amorphous In-Ga-Zn oxide (In:Ga:Zn = 5:1:6), O atom (bonded to 1 In and 3 Zn; 3.88 Å from the defect) at an O vacancy holding two H (charge +2; as one H on metal and a hydroxyl; the missing O was bonded to 4 Zn; nearest metals Zn at 1.9 Å, Zn at 1.9 Å, Zn at 2.0 Å, Zn at 2.0 Å and Ga at 3.6 Å) by LAK on r²SCAN geometries (remark: such values missed their lab check; a learned potential made the glass) → ¹⁷O quadrupole coupling C_Q (eQV_zz/h) -2.82 MHz
amorphous InGaZnO_x (In/Ga/Zn molar ratio 3/1/1), O atom (bonded to 3 In; 3.69 Å from the defect) at an O vacancy holding one H (charge -1; as H on metal; the missing O was bonded to 2 In and 2 Zn; nearest metals Zn at 1.7 Å, In at 1.9 Å, Zn at 2.2 Å, In at 2.4 Å and Zn at 3.3 Å) by r2SCAN (remark: such values missed their lab check; a learned potential made the glass; it may ionize in a larger cell; metals trap two of the electrons, and in HSE06 such forms are almost never as stable as charge +1) → ¹⁷O quadrupole coupling C_Q (eQV_zz/h) 5.06 MHz, EFG asymmetry parameter η 0.15
amorphous In-Zn oxide (In:Zn = 2:1), O atom (bonded to 4 In; 2.85 Å from the defect) at an O vacancy holding two H (charge 0; as two H on metals; the missing O was bonded to 3 In and 1 Zn; nearest metals In at 2.0 Å, In at 2.1 Å, In at 2.4 Å, Zn at 2.7 Å and In at 3.3 Å) by LAK on r²SCAN geometries (remark: such values missed their lab check; a learned potential made the glass) → ¹⁷O quadrupole coupling C_Q (eQV_zz/h) 3.30 MHz
amorphous ternary oxide containing indium and gallium in a mole ratio of 2 to 1, O atom (bonded to 3 In; 2.94 Å from the defect) at an O vacancy holding one H (charge +1; as H on metal; the missing O was bonded to 2 In and 1 Ga; nearest metals Ga at 1.9 Å, In at 2.1 Å, In at 2.4 Å, Ga at 3.0 Å and In at 3.1 Å) by r2SCAN (remark: such values missed their lab check; a learned potential made the glass) → ¹⁷O quadrupole coupling C_Q (eQV_zz/h) 6.30 MHz, EFG asymmetry parameter η 0.69
amorphous ternary oxide containing indium and zinc in a mole ratio of 1 to 3, O atom (bonded to 2 In and 2 Zn; 3.09 Å from the defect) at an O vacancy holding one H (charge -1; as H on metal; the missing O was bonded to 1 In and 3 Zn; nearest metals In at 1.5 Å, Zn at 1.8 Å, Zn at 1.9 Å, Zn at 2.2 Å and In at 3.3 Å) by HSE06 on r²SCAN geometries (remark: such values missed their lab check; a learned potential made the glass; it may ionize in a larger cell; metals trap two of the electrons, and in HSE06 such forms are almost never as stable as charge +1) → ¹⁷O quadrupole coupling C_Q (eQV_zz/h) 3.03 MHz
amorphous In-Ga oxide (In:Ga = 1:1), O atom (bonded to 2 In and 1 Ga; 3.29 Å from the defect) at an O vacancy (charge 0; the missing O was bonded to 3 In and 1 Ga; nearest metals Ga at 1.6 Å, In at 2.1 Å, In at 2.6 Å, In at 2.6 Å and Ga at 3.6 Å) by HSE06 on r²SCAN geometries (remark: such values missed their lab check; a learned potential made the glass) → ¹⁷O quadrupole coupling C_Q (eQV_zz/h) 1.95 MHz
amorphous In-Ga oxide (In:Ga = 1:5), O atom (of a hydroxyl; neighbours Ga at 1.87 Å (which has 4 O), In at 2.19 Å (5 O); H at 0.999 Å; 1.0 Å from the defect) at interstitial H (charge +1; as a hydroxyl; nearest metals Ga at 2.4 Å, In at 2.6 Å, Ga at 2.7 Å, Ga at 2.9 Å and Ga at 3.0 Å) by LAK on r²SCAN geometries (remark: such values missed their lab check; a learned potential made the glass) → ¹⁷O quadrupole coupling C_Q (eQV_zz/h) 6.24 MHz, EFG asymmetry parameter η 0.58
amorphous ternary oxide containing indium and zinc in a mole ratio of 1 to 2, O atom (bonded to 2 In and 2 Zn; 3.31 Å from the defect) at interstitial H (charge -1; as a hydroxyl; nearest metals Zn at 2.3 Å, In at 2.4 Å, Zn at 2.5 Å, Zn at 2.6 Å and In at 3.1 Å) by HSE06 on r²SCAN geometries (remark: such values missed their lab check; a learned potential made the glass; it may ionize in a larger cell; metals trap two of the electrons, and in HSE06 such forms are almost never as stable as charge +1; includes a lasting rearrangement of the glass) → ¹⁷O quadrupole coupling C_Q (eQV_zz/h) 2.72 MHz